Computed values

scalar-relativistic MP2 gives a pair of neutral Al and Ru atoms in vacuum (vs. E_cm, classical scattering on the repulsive part of V(r), lowest state found) (remark: not checked against measurements; less sure, as one determinant describes the pair poorly) a momentum transfer cross-section σ_mt at a collision energy of 300 eV of 2.17 Å², a momentum transfer cross-section σ_mt at a collision energy of 1000 eV of 1.07 Å² and a momentum transfer cross-section σ_mt at a collision energy of 3000 eV of 0.514 Å².